DFT results

Formula	Space group	Case	Functional	Remark	Result
rhombohedral Ni<sub>3</sub>C	-	uniaxially strained by +2% along [11-20]	MACE-MPA-0 (machine-learned potential)	without LO-TO splitting	highest zone-center phonon 614 cm-1
zirconium arsenide Zr<sub>3</sub>As<sub>4</sub>	#220	-	DFT-LDA	doubtful: it includes the strain energy of another functional's geometry	formation energy -1.02 eV/atom